## oxygen interstitial (O_i) in a-In-Ga-Zn-O with In:Ga:Zn = 1:1:2, at a site where it rests at charge 0 as a peroxide ion, with O bonded to Ga at 1.89 Å, Ga at 1.97 Å, and O bonded to Zn at 2.10 Å, In at 2.14 Å, Fermi level at the conduction band minimum, against ½O2
DD-PBE0 results
remark: a learned potential made the glass; not checked against measurements, and a related check on crystals missed; one site in one model; includes a lasting rearrangement of the glass
E$_{f}$ (q = -2): -1.95 eV

## the aqueous cleavage of the Si-C bond of Si(OH)3-CH2SiH3 (a cluster model of SiC or SiCO) by OH⁻, no further explicit waters, etchant at 1 mol/L, associative path
B3LYP-D4/C-PCM results
remark: this method missed its lab check; with so few waters the separated reactants lie too high, so the etchant seems too reactive
free energy rise between the two structures that determine the ωB97M-V barrier (25 °C): 112.0 kJ/mol

## W_6/β-Mo$_{2}$N(001) (bare surface), adsorption only, no surface reaction
RPBE results
remark: the same calculation in r2SCAN+rVV10 missed its lab check; rests on an intact structure that is metastable against reacting with the surface
energy of the heaped or upright form less the flat-lying form: -0.23 eV

## sublimation Cu2(C14H25N2O)2(s) → Cu2(C14H25N2O)2(g) (C14H25N2O has SMILES COC(=NC1CCCCC1)[N-]C1CCCCC1), 2 formula units per primitive cell of the P21/c molecular crystal
r2SCAN+rVV10//rev-vdW-DF2 results
remark: the same calculation in rev-vdW-DF2 missed its lab check on differences between like compounds
static-lattice sublimation energy: 222.3 kJ/mol
subl. enthalpy (298 K): 219.2 kJ/mol

## amorphous silicon oxycarbide with 9% C and no H (modelled as Si42C10O64), reaction Si-O + H2 → Si-H + H-O of one molecule with one Si-O bond, at one 1.7 Å bond picked for a low transition state, with the attacked Si bonded to 3 O and 1 C, and the leaving O to 2 Si at an angle of 125° to the bond
r2SCAN on r2SCAN+rVV10 geometries results
remark: not checked against measurements; the glass is a bond-switching model
insertion energy of the intact molecule from the gas phase to a site beside the bond in the empty glass: -0.04 eV

## lanthanum replacing hafnium paired with a vacancy of oxygen at the 180-degree domain wall on (010) in polar orthorhombic (Pca21) Hf$_{0.5}$Zr$_{0.5}$O$_{2}$, with the tetragonal pattern reversed and the polar layers in register, which is locally Pbca, cations ordered in planes that alternate along c, charge +1, defect at (0, 0, 0) and (0.25, -0.25, 0.25) of the non-polar parent's cell, 3-fold O site, one defect per 53 Å² of wall
r2SCAN+rVV10 results
remark: not checked against measurements; the defect's form is only metastable; uncorrected for its images' field, which can attract the wall
domain-wall binding energy of the defect (positive = bound): 0.070 eV
defect energy offset between the two domains, magnitude: 0.001 eV

## Si$_{2}$N$_{2}$O in Cmc2$_{1}$, iron at the silicon position, charge -2, spin 2, about C1 symmetry, nucleus: Si with 3 N at 1.64 to 1.75 Å and 1 O at 1.65 Å, 2.97 Å from the atom with the most spin
r2SCAN on HSE06 geometries results
local spin population from Voronoi analysis: 0.013 electrons

## amorphous InGaZnO$_{4}$, O atom (bonded to 1 In, 1 Ga and 1 Zn; 3.41 Å from the defect) at interstitial H (charge -1; as a hydroxyl; nearest metals Zn at 2.4 Å, Ga at 2.4 Å, Zn at 2.7 Å, In at 3.1 Å and In at 3.3 Å)
DFT (r2SCAN) results
remark: such values missed their lab check; a learned potential made the glass; metals trap two of the electrons, and in HSE06 such forms are almost never as stable as charge +1; includes a lasting rearrangement of the glass
¹⁷O quadrupole coupling constant (C_Q): 3.91 MHz
asymmetry parameter of the nuclear quadrupole interaction: 0.26

## h-BN in P6$_{3}$/mmc, copper at the boron position
hybrid DFT (HSE06) results
remark: less sure for a partly filled d or f shell; the host's gap may be too narrow; this method missed its lab check
transition level ε(0/+) measured from the VBM: 0.14 eV
transition level ε(0/+) measured down from the CBM: 5.37 eV
transition level ε(−/0) measured from the VBM: 2.81 eV
transition level ε(−/0) measured down from the CBM: 2.71 eV
transition level ε(2−/−) measured from the VBM: 4.49 eV
transition level ε(2−/−) measured down from the CBM: 1.02 eV

## wurtzite ZnO in P63mc, Cu on Zn's site next to a vacancy of Zn, charge -2, spin 1/2, about Cs symmetry, nucleus: Zn with 4 O at 1.94 to 1.97 Å, 3.29 Å from the atom with the most spin
PBEsol on HSE06 geometries results
remark: the isotropic part lacks core polarization
a$_{iso}$(⁶⁷Zn): -1.70 MHz
⁶⁷Zn dipolar hyperfine coupling T (A∥ = a$_{iso}$ + 2T): 0.19 MHz

## (11$\bar{2}$0)-cut slab of B4 (wurtzite, P63mc) AlN with 3 cationic layers and vacuum on both sides, clean surface
one-shot HSE06 on r2SCAN+rVV10 orbitals and geometries results
remark: not checked against measurements; the k-mesh can miss a band edge
energy from the valence band maximum to the vacuum level (average of both surfaces): 6.12 eV
mean of the top- and bottom-surface EAs: 2.91 eV
calculated energy gap (counting any surface states): 3.22 eV

## Cu/Pt(111) (single adatom, B step, triangular microfacet)
transition-state theory on RPBE with PBEsol's prefactor results
remark: the same calculation in r2SCAN+rVV10 missed its lab check on barriers; the program warned about an electronic state; only a scale, as the barrier is under 3 kT
per-path rate constant for adatom hopping on the terrace at 400 °C: 1.7e+11 s⁻¹

## La-substituted wurtzite Al$_{0.67}$Sc$_{0.33}$N (16.7% cation-site substitution), (0001) film, biaxial strain ε = 0%, one quasi-random cation arrangement in an Al$_{24}$Sc$_{16}$La$_{8}$N$_{48}$ cell
DFT-LDA results
remark: the same calculation in r2SCAN+rVV10 missed its lab check
piezoelectric coupling coefficient k$_{t}$^2: 16.2 %

## aqueous cleavage of the B-N bond of B(OH)2-NHBH2 (a cluster model of boron nitride) by HF2⁻, 3 additional explicit water molecules, 1 M etchant, associative mechanism
DLPNO-CCSD(T)/CBS//B3LYP-D4 plus ωB97M-V/SMD solvation results
remark: this method missed its lab check; in ωB97M-V/SMD it lies below a neighboring minimum, so is no barrier from that side
Gibbs energy ΔG of the B–N bond-breaking transition state TS3 at 25 °C referenced to infinitely separated reactants: 61.6 kJ/mol

## gas-phase dissociative ionization e⁻ + HfCpCl3 → HfCl3 + Cp⁺ + 2 e⁻
PBE0-D3(BJ)//ωB97X-D3(BJ) results
remark: not checked against measurements
thermochemical threshold at 0 K: 12.69 eV

## amorphous In-Ga-Zn-O (In:Ga:Zn = 2:2:1), O atom (bonded to 4 In; 2.81 Å from the defect) at interstitial H (charge +1; as a hydroxyl; nearest metals In at 2.6 Å, Ga at 2.6 Å, In at 2.7 Å, Ga at 2.7 Å and Ga at 3.0 Å)
DFT (r2SCAN) results
remark: not checked against measurements; a learned potential made the glass; without the cell's charged background, about 0.2 eV higher per unit of positive charge; with the core hole its sign may differ
O 1s XPS binding energy shift (initial-state approximation) referenced to the mean of all O sites in the defect-free film: 0.30 eV
initial-state oxygen 1s core-electron binding energy minus that of the same atom without the defect: 0.16 eV